Formula	Symmetry	Functional	Remark	Highest-frequency Γ mode without LO–TO splitting [1/cm]
ZnCd4Se5	I-4	DFT-PBEsol	without LO-TO splitting	205